Simulation summary

r2SCAN predicts that Zn$_9$Ag$_2$Y$_3$ (Immm) has an atomic volume of 18 Å³/atom.
r2SCAN predicts that Al$_2$Ag$_4$Ca$_3$ (C2/m) has an atomic volume of 23 Å³/atom.